First-principles data

PBE predicts that Ga3P2N (Cmc2_1) (remark: doubtful: it includes the strain energy of another functional's geometry) has a formation energy of -0.36 eV/atom.
SevenNet-l3i5 (machine-learned potential) gives NaAuSe (Cmme) a formation energy of -0.51 eV/atom.
PBEsol predicts that LaCoAs3 (C2/m) has a formation energy of -0.35 eV/atom.
WC predicts that Ni3B (R-3c) (remark: doubtful: it includes the strain energy of another functional's geometry) has a formation energy of -0.10 eV/atom. When Ni3B (orthorhombic, Pnma) is measured, the formation enthalpy is -88.9 kJ/mol (298 K).
PBE gives TaNbV2O10 (P4) (remark: doubtful: it includes the strain energy of another functional's geometry) a formation energy of -2.59 eV/atom.
PBE predicts that PtPb3Se3Te (P4/mmm) (remark: doubtful: it includes the strain energy of another functional's geometry) has a formation energy of -0.21 eV/atom.
revTPSS predicts that ReMo3S4Se4 (Pm) (remark: doubtful: it includes the strain energy of another functional's geometry) has a formation energy of -0.64 eV/atom.
PBEsol gives Hg4SSe3 (P3m1) a formation energy of -0.20 eV/atom.